First-principles data

PBEsol + transition-state theory with r²SCAN vibrations predicts that Al3V (I4/mmm) (0.2 at.% excess V, D022 structure) (remark: the same calculation in r2SCAN missed its lab check on diffusion in compounds; a lower path may exist) has a Arrhenius activation energy at 300 °C of the net-transport (not tracer) diffusivity of V (in the basal plane) of 2.30 eV, a log10 of the net-transport (not tracer) diffusivity of V in cm²/s at 100 °C (in the basal plane) of -35.1, a log10 of the net-transport (not tracer) diffusivity of V in cm²/s at 300 °C (in the basal plane) of -24.3 and a log10 of the net-transport (not tracer) diffusivity of V in cm²/s at 400 °C (in the basal plane) of -21.3.